ωB97M-V/SMD//B3LYP-D4 gives the aqueous-phase attack of the OH⁻ ion that cleaves the Si–N bond of SiF<sub>3</sub>-NHSiH<sub>3</sub> (a cluster representing silicon nitride) (4 additional explicit water molecules, 1 M etchant, associative mechanism) (remark: this method missed its lab check; ωB97M-V's Si-N barriers are far below those from measured etch rates) a Gibbs energy barrier at 25 °C (largest rise from the reactants or any minimum reached first) of 59.9 kJ/mol and a log10 of the Eyring rate per bond in s⁻¹ (25 °C, 1 mol/L of etchant) of 2.3.
RPBE on r2SCAN+rVV10 geometries predicts that a short-circuited TiN(111)/Hf<sub>0.5</sub>Zr<sub>0.5</sub>O<sub>2</sub>(001)/TiN(111) capacitor with a polar Pca2_1 film and Ti-terminated electrodes (8 cation planes thick, ordered alloy, rock-salt TiN strained to fit the film, abrupt single-domain model, polarization counted from cubic fluorite, with Ta in place of all the outermost cations and 1/2 O added for each outermost cation at its top interface, polarized toward the top interface) (remark: not checked against measurements) has an out-of-plane electric field in the film (negative if it opposes the polarization) of 1.2 MV/cm.
ωB97M(2) with measured sublimation enthalpies predicts that Rh(CH<sub>2</sub>CHCH<sub>2</sub>)(CO)<sub>2</sub>(g) + (7/2) O<sub>3</sub>(g) = Rh(s) + 5 CO<sub>2</sub>(g) + (5/2) H<sub>2</sub>O(g) (remark: the same calculation in ωB97M-V missed its lab check) has a reaction enthalpy at 298 K of -30.48 eV.
ωB97M-V with measured sublimation enthalpies predicts that the reaction 1/3 [CuI]3(g) + 1/8 Si2H6(g) → Cu(s) + 1/4 SiI4(g) + 3/8 H2(g) (remark: this method missed its lab check) has a reaction enthalpy at 298 K of -0.35 eV.
rev-vdW-DF2 predicts that the band of the Si-O stretch of OH bonded to Hf and Si (one mode per cell) at the reacting site before the step O-Hf(OMe)3* + H2O → O-Hf(OH)(OMe)2* + MeOH (earlier: Hf(OMe)4 monomer binds at O-H and loses OMe as MeOH) on α-cristobalite SiO2(101) with 4.9 single silanols per nm² (1.6 nm² cell) has a mean length of the stretching bonds of 1.679 Å.
r2SCAN meta-GGA predicts that interstitial N (N<sub>i</sub>) diffusion in Ag (space group Fm-3m, #225) (remark: this method missed its lab check on diffusivities) has a migration barrier for diffusion in three dimensions (without zero-point energy) of 0.64 eV and a migration barrier for diffusion in three dimensions (with zero-point energy) of 0.63 eV.
r2SCAN meta-GGA predicts that carbon on the phosphorus sublattice at the P-core 30° Shockley partial dislocation in GaP (space group F-43m, #216) (Burgers vector 1/6⟨112⟩, line along ⟨110⟩, glide plane (111), core structure: glide set, with its core atoms paired along the line, one defect per 15.4 Å of line) has a distance from C to its nearest atom (at the core, charge -1) of 1.99 Å, a Löwdin charge of C (at the core, charge -1) of -0.78 e, a distance of its best site from the core's centre (charge -1) of 4.0 Å and an excess Voronoi volume of its best site in the clean core (charge -1) of -5.2 %.
PBEsol on HSE06 geometries predicts that the Si–Zn complex (Si<sub>Ga</sub>–Zn<sub>Ga</sub>) in monoclinic Ga<sub>2</sub>O<sub>3</sub> (charge +1, spin 1/2, on the Ga site with 4 O at a mean 1.84 Å and the Ga site with 4 O at a mean 1.84 Å, about C1 symmetry, nucleus: O with 2 Ga at 1.91 to 2.03 Å and 1 Zn at 2.02 Å, with the most spin) has an isotropic ¹⁷O hyperfine coupling a of -35.2 MHz, an axial ¹⁷O hyperfine coupling b (A∥ = a + 2b) of -80.4 MHz, a quadrupole coupling eQVzz/h of ¹⁷O of -4.91 MHz and a net spin on the atom (in its Voronoi cell) of 0.523 electrons.
HSE06 on r2SCAN geometries gives 4H-SiC (P63mc) with Mn on 2.78% of the Si sites (1.3×10²¹ cm⁻³) (periodic array of neutral dopants, site beside 4 C (quasi-cubic), at the undoped r2SCAN lattice, site symmetry 3m, no spin-orbit coupling) (remark: not checked against measurements; another form is close in energy, and other methods may prefer it) a calculated mean energy of the second-lowest majority-spin impurity band in the gap (above the valence band edge) of 1.71 eV, a calculated bottom of the second-lowest majority-spin impurity band in the gap (above the valence band edge) of 1.41 eV, a calculated top of the second-lowest majority-spin impurity band in the gap (above the valence band edge) of 1.86 eV, a filling of the second-lowest majority-spin impurity band in the gap of 25 %, a share on Mn of the second-lowest majority-spin impurity band in the gap of 36 % and a share on Mn's neighbors of the second-lowest majority-spin impurity band in the gap of 34 %.
LAK on r2SCAN geometries gives an O atom (bonded to 3 Zn; 2.93 Å from the defect) at an O vacancy holding one H (charge +1; as H on metal; the missing O was bonded to 4 Zn; nearest metals Zn at 2.0 Å, Zn at 2.0 Å, Zn at 2.9 Å, Zn at 2.9 Å and Zn at 3.3 Å) in amorphous In-Ga-Zn-O (In:Ga:Zn = 1:3:6) (remark: such values missed their lab check; a learned potential made the glass) a quadrupole coupling C_Q of ¹⁷O of 2.22 MHz.
r2SCAN ΔSCF on r2SCAN+rVV10 geometries predicts that a C atom (in C4H9S; bonded to 3 H and C) of reacted BuSH (split into C4H9S (on Zr) and H (on O)) on pristine monoclinic ZrO<sub>2</sub>(-111) (at a coverage of 0.75/nm²) (remark: not checked against measurements; other products may be lower) has a core-level C 1s binding-energy shift (relative to C bonded to 3 H and C in gaseous BuSH) of -0.76 eV, an initial-state part of the C 1s shift (relative to C bonded to 3 H and C in gaseous BuSH) of 0.32 eV and a final-state (screening) part of the C 1s shift (relative to C bonded to 3 H and C in gaseous BuSH) of -1.08 eV.
r2SCAN+rVV10 gives the reaction SiH2Cl2(g) → SiHCl2* + H* (dissociative adsorption; SiHCl2 goes to the Ge atom and H to the Ga atom) at the two atoms of one dimer (bare Ge and bare Ga) on clean Ge(001)-(2×1) (cell cross-section 2.56 nm² parallel to the surface) (remark: this method missed its lab check on barriers; a lower path may exist) an activation barrier (from the adsorbed state) of 0.75 eV, a transition-state energy (relative to the separated reactants) of 0.18 eV, a reverse barrier of 1.32 eV and an overall barrier (largest rise from any state to a later one) of 0.75 eV.
r2SCAN meta-GGA predicts that N_O with added H near the a-Al<sub>2</sub>O<sub>3</sub>/a-InGaZn<sub>4</sub>O<sub>7</sub> interface (at a depth of 6.4 Å in amorphous InGaZn<sub>4</sub>O<sub>7</sub> from interface 1) (remark: one site in one model; the glass itself may hold the carrier; includes a wider rearrangement of the stack; the same calculation in HSE06 missed its lab check) has a transition level above valence band of amorphous InGaZn4O7 (+5/+3) of 0.23 eV and a transition level above valence band of amorphous InGaZn4O7 (+3/0) of 0.38 eV.
HSE06 hybrid DFT predicts that substitutional Ag on the Al site (Ag<sub>Al</sub>) in corundum (Al<sub>2</sub>O<sub>3</sub>) (net magnetization 1 μB (q = -1), 0 μB (q = -2)) (remark: such energies were too low in their lab check) has a vertical emission energy if radiative (electron capture at charge -1) of 2.86 eV, a vertical photoionization energy (electron release from charge -2) of 5.84 eV, a vertical emission energy if radiative (hole capture at charge -2) of 2.28 eV and a vertical photoionization energy (hole release from charge -1) of 5.25 eV.
HISS gives substitutional Co on the Ti site (Co<sub>Ti</sub>) in rutile TiO<sub>2</sub> (net magnetization 3 μB (q = +2), 2 μB (q = +1)) (remark: the same atoms are lower as another defect; one charge is never the lowest (negative U); depends on the cell's size; from an extrapolated curve; such values missed their lab check) a relaxation energy (charge +2, from the geometry of charge +1) of 1.45 eV and a Huang Rhys factor (charge +2, from the geometry of charge +1) of 38.
G0W0@ωB97X-D3(BJ)//ωB97X-D3(BJ) predicts that gaseous ScH(OiPr)2 (name: hydridodiisopropoxoscandium) (remark: not checked against measurements) has a binding energy of occupied level 13 (counted from the highest, with levels of like energy grouped) of 24.3 eV, a binding energy of occupied level 14 (counted from the highest, with levels of like energy grouped) of 29.8 eV and a binding energy of occupied level 15 (counted from the highest, with levels of like energy grouped) of 38.8 eV.
LAK on r2SCAN geometries predicts that an O atom (bonded to 1 In, 1 Ga and 1 Zn; 2.83 Å from the defect) at an O vacancy holding two H (charge +2; as one H on metal and a hydroxyl; the missing O was bonded to 4 Zn; nearest metals Zn at 1.9 Å, Zn at 1.9 Å, Zn at 2.0 Å, Zn at 2.0 Å and Ga at 3.6 Å) in amorphous In-Ga-Zn-O (In:Ga:Zn = 5:1:6) (remark: such values missed their lab check; a learned potential made the glass) has a quadrupole coupling C_Q of ¹⁷O of 4.47 MHz.
HISS predicts that substitutional O on the N site (O<sub>N</sub>) in hexagonal BN (net magnetization 0 μB (q = +1), 1 μB (q = 0)) (remark: from an extrapolated curve; such values missed their lab check) has a relaxation energy (charge 0, from the geometry of charge +1) of 1.28 eV and a Huang Rhys factor (charge 0, from the geometry of charge +1) of 23.
G0W0@ωB97X-D3(BJ)//ωB97X-D3(BJ) predicts that gaseous GeF4(thf) (name: tetrafluoro(tetrahydrofuran)germanium) has a binding energy of occupied level 13 (counted from the highest, with levels of like energy grouped) of 16.5 eV, a binding energy of occupied level 14 (counted from the highest, with levels of like energy grouped) of 17.0 eV, a binding energy of occupied level 15 (counted from the highest, with levels of like energy grouped) of 18.3 eV, a binding energy of occupied level 16 (counted from the highest, with levels of like energy grouped) of 18.4 eV and a binding energy of occupied level 17 (counted from the highest, with levels of like energy grouped) of 20.0 eV.
r2SCAN meta-GGA gives (Sc,P)-codoped HfO<sub>2</sub> in the non-polar Pbcn phase, with Sc on 6.25% and P on 6.25% of cation sites (fully relaxed, single Hf<sub>28</sub>Sc<sub>2</sub>P<sub>2</sub>O<sub>64</sub> SQS) (remark: not checked against measurements) a shortest edge of the pseudocubic cell of 4.868 Å, a middle edge of the pseudocubic cell of 5.150 Å and a longest edge of the pseudocubic cell of 5.656 Å.
r2SCAN meta-GGA gives a Zn atom (bonded to 4 O; 3.25 Å from the defect) at an O vacancy (charge +2; the missing O was bonded to 4 Zn; nearest metals Zn at 1.7 Å, Zn at 2.4 Å, Zn at 2.7 Å, Zn at 2.9 Å and In at 3.1 Å) in a-In-Zn-O (cation ratio In:Zn = 1:5) (remark: such values missed their lab check; a learned potential made the glass; includes a lasting rearrangement of the glass) a quadrupole coupling C_Q of ⁶⁷Zn of -16.1 MHz and a field-gradient asymmetry η of 0.86.
r2SCAN+rVV10 gives a surface O atom (bonded to H and 2 Zn; donating an H bond to O; 0.1 Å above the adsorbate-free surface's top heavy atom) beside the adsorbed product of the step O-H* + Ga(NMe2)3 → O-Ga(NMe2)2* + HNMe2 on hydroxylated w-ZnO(0001) with a bridging OH coverage of 5.6 nm⁻² (at a coverage of 0.92/nm²) (remark: the slab has an unscreened polarization field; the product may have lower forms) a bond length O-H of 0.98 Å, a bond length O-Zn of 2.02 Å and a hydrogen-bond length from H to its acceptor (donated to O) of 1.89 Å.
HSE06 hybrid DFT gives the Ga–vacancy complex (Ga<sub>Al</sub>–V<sub>N</sub>) in w-AlN (charge -2, spin 1/2, about Cs symmetry, nucleus: N with 3 Al at 1.85 to 1.86 Å and 1 Ga at 2.06 Å, 4.3 Å from the atom with the most spin, mean of 2 alike) a net p spin on the atom (in its PAW sphere) of 0.011 electrons.
HSE06 hybrid DFT predicts that Hf on In's site next to interstitial F in bixbyite In2O3 (space group Ia-3) (charge +1, spin 1/2, on the In site with 6 O at a mean 2.19 Å, about C1 symmetry, nucleus: Hf with 1 F at 2.07 Å and 6 O at 2.07 to 2.17 Å, part of the defect, 2.12 Å from the atom with the most spin) (remark: a lower, rearranged state exists; the isotropic part lacks core polarization) has an isotropic ¹⁷⁷Hf hyperfine coupling a of -15.5 MHz and an axial ¹⁷⁷Hf hyperfine coupling b (A∥ = a + 2b) of 0.50 MHz.
r2SCAN-D4//ωB97X-D3(BJ) predicts that gaseous Pt(CO)2(PMe3) (name: dicarbonyl(trimethylphosphine)platinum) (remark: not checked against measurements) has a vertical ionization energy of 7.69 eV, an adiabatic ionization energy of 6.96 eV, a vertical electron affinity of 0.55 eV, an adiabatic electron affinity of 0.79 eV and an anion vertical detachment energy of 0.85 eV.
HSE06 hybrid DFT predicts that interstitial Rh in monoclinic HfO2 (space group P21/c) (in its lowest form at each charge) (remark: the supercell may bias an open shell's anisotropy; not checked against measurements) has a change in formation energy at a hydrostatic volume change of -1.5% (charge +2, Fermi level at the valence band top) of 161 meV, a change in formation energy at a hydrostatic volume change of +1.5% (charge +2, Fermi level at the valence band top) of -186 meV, a change in formation energy at -2% biaxial strain in the (001) plane (charge +2, Fermi level at the valence band top) of 236 meV, a change in formation energy at +2% biaxial strain in the (001) plane (charge +2, Fermi level at the valence band top) of -281 meV, a change in formation energy at -1% strain under uniaxial stress along [100] (charge +2, Fermi level at the valence band top) of 19 meV and a change in formation energy at +1% strain under uniaxial stress along [100] (charge +2, Fermi level at the valence band top) of -25 meV.
HSE06 hybrid DFT predicts that H_i near the o-HfO<sub>2</sub>(100)/a-SiO<sub>2</sub> interface (o-HfO<sub>2</sub>, d = 4.0 Å from interface 2, coordinated by 1 O for q = +1 and by 3 Hf for q = -2) (remark: one site in one model) has a net spin moment (charge state +1) of 0.00 μB, a length of the H atom's shortest bond, to O (charge state +1) of 0.966 Å and an intrinsic atomic orbital (IAO) charge of the H atom (charge state +1) of 0.36 e.
r2SCAN+rVV10 gives a top Ga atom (originally bonded to 5 F) carrying 2 Me2amd (the surface has 2 F fewer; Me2amd = N,N'-dimethylacetamidinate) on amorphous GaF<sub>3</sub> (simulation cell with a 1.39 nm² cross-section parallel to the surface) (remark: one site of one small amorphous model) a Bader charge of the Ga atom of 1.93 e, a total Bader charge of the ligands of -0.81 e, an outward displacement of the Ga atom of 0.60 Å, a length of the Ga atom's shortest bond to the surface of 1.94 Å and a number of the Ga atom's remaining bonds to the surface of 2.
rev-vdW-DF2 predicts that the band of the symmetric W-O stretch of O bonded to three W (one mode per cell) at the reacting site after the step MoO2Cl2 → MoOCl2* + O* on bare W(110) (1.1 nm² cell) (remark: not checked against measurements; the product may have lower forms) has an infrared intensity (per cell, field normal to the surface) of 1.3 km/mol.
r2SCAN meta-GGA predicts that an O atom (bonded to 1 In and 3 Ga; 3.52 Å from the defect) at interstitial H (charge -1; as a hydroxyl; nearest metals Ga at 2.4 Å, In at 2.7 Å, In at 2.8 Å, Ga at 3.0 Å and Ga at 3.1 Å) in a-In-Ga-O (cation ratio In:Ga = 1:1) (remark: not checked against measurements; a learned potential made the glass; it may ionize in a larger cell; metals trap two of the electrons, and in HSE06 such forms are almost never as stable as charge +1; without the cell's charged background, about 0.2 eV higher per unit of positive charge; with the core hole its sign may differ) has an initial-state O 1s binding-energy shift (relative to its element's mean in the defect-free film) of 0.38 eV and an initial-state O 1s binding-energy shift (relative to the same atom without the defect) of -0.02 eV.
binary-encounter-Bethe (BEB) theory on G0W0 levels//ωB97X-D3(BJ) gives gaseous BMe2Cl (name: chlorodimethylborane) (remark: not checked against measurements) an electron energy at the peak of the ionization cross section of 70 eV.
r2SCAN meta-GGA predicts that an ordered alloy with Ta on 1 of 16 Mo sites in Mo (space group Im-3m) (neutral Mo15Ta cell of symmetry Pm-3m) (remark: good to about 1 Å³) has a volume change per Ta atom (from the pure host) of 2.1 Å³.